Simulation summary

Task: estimate the rev-vdW-DF2//r2SCAN+rVV10 result for the reaction NH3(g) + Cl* → NH2* + HCl(g) (exchange with a surface group; the molecule's H atom bonds to the surface group's Cl atom, and the rest of the molecule stays on the surface) at a surface Ga atom on (11-20) surface of GaN, otherwise clean (a neighbouring N bears H, 1.14 nm² cell) (remark: not checked against measurements; no saddle was found; the barrier may be largely the molecule's release from another site).
Answer: activation barrier (from the adsorbed state) 2.66 eV

Q: What does r2SCAN with a full core hole give for an O atom (neighbours In at 2.07 Å (which has 5 O), In at 2.09 Å (6 O), In at 2.09 Å (6 O)) in amorphous oxide of In and Ga in the atomic ratio 1:1 (defect-free, quenched sample 8, 1 eV broadening, energy scale calibrated to ZnO's measured peak) (remark: not checked against measurements; a learned potential made the glass)?
A: The peak cross-section of the O K-edge absorption (1st of 3 peaks) is 1.02 Mb, the peak cross-section of the O K-edge absorption (2nd of 3 peaks) is 0.62 Mb and the peak cross-section of the O K-edge absorption (3rd of 3 peaks) is 0.75 Mb.

Q: What does RPBE//r2SCAN+rVV10 give for the reaction Cu* + Cl* + N2H4(g) → Cu vacancy + CuCl(N2H4)(g) at a top Cu atom (originally bonded to 3 Cl) on (110) CuCl surface (1.60 nm² cell) (remark: not checked against measurements; the whole slab distorted, so it may not be the real surface)?
A: The overall reaction energy per atom removed is -0.01 eV.

Task: estimate the ωB97X-D3(BJ) result for the transition state for the gas-phase ligand-exchange reaction WCl5 + GeH4 → WHCl4 + GeH3Cl (doublet path).
Answer: Ge-Cl distance (forming bond) 2.47 Å and Ge-Cl Mayer bond order (forming bond) 0.50